Calculated properties

Within PET-OMat-S (machine-learned potential), Ru$_4$Al$_3$Ge in Pmmm (remark: without LO-TO splitting) is found to have a highest-frequency Γ mode without LO–TO splitting of 338 1/cm.

Ga$_2$Br$_4$ICl in Cm was studied in MACE-MPA-0+D3(BJ) (machine-learned potential) (remark: without LO-TO splitting), where its highest-frequency Γ mode without LO–TO splitting equals 253 1/cm.

Within PET-OMat-S (machine-learned potential), CaLa2Se3 in P-3m1 (remark: without LO-TO splitting) is found to have a highest-frequency Γ mode without LO–TO splitting of 185 1/cm.

Within r2SCAN, InAlTe$_2$ in I4/mcm (remark: without LO-TO splitting) is found to have a highest-frequency Γ mode without LO–TO splitting of 342 1/cm.

IBr in P21/c (at 4 GPa) was studied in HSE06+D3(BJ) (remark: without LO-TO splitting), where its highest-frequency Γ mode without LO–TO splitting equals 252 1/cm.

Within HSE06, Ga$_2$Al$_3$P$_4$As in Imm2 (remark: without LO-TO splitting) is found to have a highest-frequency Γ mode without LO–TO splitting of 471 1/cm.

AlInF$_4$ in C2/c was studied in PET-MAD-S 1.6 (machine-learned potential) (remark: without LO-TO splitting), where its highest-frequency Γ mode without LO–TO splitting equals 637 1/cm.

GaAl$_2$B$_2$Sb$_5$ in R3m was studied in PET-OMat-S (machine-learned potential) (remark: without LO-TO splitting), where its highest-frequency Γ mode without LO–TO splitting equals 559 1/cm.

Ru$_3$CuAl$_2$ in P4/mmm was studied in PBEsol (remark: without LO-TO splitting), where its highest-frequency Γ mode without LO–TO splitting equals 332 1/cm.

Within GFN1-xTB (tight binding), InGa$_2$Al$_2$As$_5$ in I$\bar{4}$m2 (uniaxial strain ∥ [110]: -1.5%) (remark: without LO-TO splitting) is found to have a highest-frequency Γ mode without LO–TO splitting of 344 1/cm.

Mo$_2$GeSn in R$\bar{3}$m was studied in r2SCAN (remark: without LO-TO splitting), where its highest-frequency Γ mode without LO–TO splitting equals 337 1/cm.

Lu2HfO5 in Cmcm was studied in PBEsol (remark: without LO-TO splitting), where its highest-frequency Γ mode without LO–TO splitting equals 721 1/cm.

SrLuAgSe$_3$ in Cmcm was studied in PBEsol (remark: without LO-TO splitting), where its highest-frequency Γ mode without LO–TO splitting equals 187 1/cm.

MgTiF6 in Fm-3m was studied in PBEsol (remark: without LO-TO splitting), where its highest-frequency Γ mode without LO–TO splitting equals 671 1/cm.

GaAl$_2$AsSb$_2$ in P3m1 was studied in PBEsol (remark: without LO-TO splitting), where its highest-frequency Γ mode without LO–TO splitting equals 353 1/cm.

Cd$_3$Sn$_3$S$_2$Se$_4$ in P$\bar{3}$m1 (same cell size and shape as Pb$_3$Sn$_3$S$_2$Se$_4$) was studied in PET-OMAD-S (machine-learned potential) (remark: without LO-TO splitting), where its highest-frequency Γ mode without LO–TO splitting equals 181 1/cm.

Within GAM, Sc2S3 in C2/m (remark: without LO-TO splitting) is found to have a highest-frequency Γ mode without LO–TO splitting of 353 1/cm.

Within rigid-ion Morse (force field), Sc$_2$MgO$_4$ in R3m (remark: without LO-TO splitting) is found to have a highest-frequency Γ mode without LO–TO splitting of 867 1/cm.

Within HSEsol, YTaAs in I4/mmm (+0.75% biaxial strain in the (001) plane) (remark: without LO-TO splitting) is found to have a highest-frequency Γ mode without LO–TO splitting of 224 1/cm.

Ge4SSeTe2 in R3m (-1% biaxial strain in the (0001) plane) was studied in r2SCAN (remark: without LO-TO splitting), where its highest-frequency Γ mode without LO–TO splitting equals 246 1/cm.

MgHgTe$_2$ in P3m1 was studied in r2SCAN (remark: without LO-TO splitting), where its highest-frequency Γ mode without LO–TO splitting equals 264 1/cm.

NbAu2 in I4/mmm was studied in PBEsol (remark: without LO-TO splitting), where its highest-frequency Γ mode without LO–TO splitting equals 198 1/cm.

Within PBEsol, Ge2Sn4SiC in Amm2 (-1.6% uniaxial strain along [100]) (remark: without LO-TO splitting) is found to have a highest-frequency Γ mode without LO–TO splitting of 492 1/cm.

K2HOCl in P21/m (+1% uniaxial strain along [001]) was studied in r2SCAN (remark: without LO-TO splitting), where its highest-frequency Γ mode without LO–TO splitting equals 3775 1/cm.